Rb₄PdSi₂O₇ (P1̄) by r²SCAN → distance to the next valence band 0.10 eV